Simulation summary

PBE0-D3(BJ)/SMD//B3LYP-D4 gives the Zn(OH)(H2O)2-OGa(OH)2(H2O) + OH⁻ reaction in water (Zn-O cleavage, cluster model of In, Ga, Zn or Sn oxide, e.g. IGZO, ITO) (extra explicit H2O: 3, etchant: 1 mol/L, reaction type: hydrolysis) (remark: this method missed its lab check; includes the metal's uptake of water; the metal may hold too few waters; forms with a further bridge, which can be much lower, were left out) a Gibbs energy of the reactant complex relative to the separated reactants (25 °C) of -31.3 kJ/mol, a Gibbs energy of the transition state relative to the separated reactants (Zn-O breaks, 25 °C) of -0.4 kJ/mol and a Gibbs energy of the product complex relative to the separated reactants (25 °C) of -23.7 kJ/mol.

r2SCAN+rVV10 predicts that ZrCp(NMe2)3 adsorbed on a free sheet of graphene (coverage 0.77 per nm², intact) has a net Bader charge on the adsorbate of 0.01 e and a work function change on adsorption of -0.21 eV.